Computed values

LDA predicts that Ga$_{3}$AlCu$_{8}$Y$_{2}$ (space group No. 115) (remark: doubtful: it includes the strain energy of another functional's geometry) has a mixing enthalpy with respect to I4/mmm YCu$_{4}$Al$_{2}$ and I4/mmm YCu$_{4}$Ga$_{2}$ of -3.404 meV/atom.